| Compound | Case | Theory | Remark | Kinetic energy of the scattered Xe [eV] | E$_{f}$/E$_{i}$ of the scattered Xe [%] | Xe reflection angle (from the surface normal) [°] | Angle through which the reflected Xe projectile is deflected from its original direction [°] |
|---|---|---|---|---|---|---|---|
| bare Pt(111) surface | one impact of a neutral 14.3 eV Xe atom, incidence angle 45° from the surface normal, impact parameters 1.53 and 1.54 Å to two top-layer Pt atoms, slab at 0 K | r2SCAN molecular dynamics | not checked against measurements; one trajectory, not a mean | 8.48 | 59.3 | 57 | 79 |